First-principles data

crystal; symmetry; case; functional; remark; result
hexagonal silicon carbide; P6_3mc; double Shockley stacking fault (6,2) on (0001), 4H structure, Zhdanov numbers read going to the Si-terminated face, +3% strain perpendicular to the plane (tension positive), mechanical work at that constant stress taken into account, distance between periodic fault images 52 Å; HSE06 on r2SCAN geometries; not checked against measurements; "theoretical narrowing of the energy gap E_g 0.569 eV; valence-band offset relative to the perfect crystal (positive when the edge is higher) 0.025 eV; CBM shift relative to the perfect crystal -0.545 eV; theoretical reference band gap, defect-free bulk 2.943 eV"
cubic boron nitride; F-43m; antiphase boundary on (110), after lateral rigid-body translation from the ideal structure, 2% in-plane biaxial tensile strain, fault spacing 30 Å; TASK on r2SCAN geometries; not checked against measurements; "theoretical narrowing of the energy gap E_g 1.445 eV; valence-band offset relative to the perfect crystal (positive when the edge is higher) 1.362 eV; CBM shift relative to the perfect crystal -0.083 eV"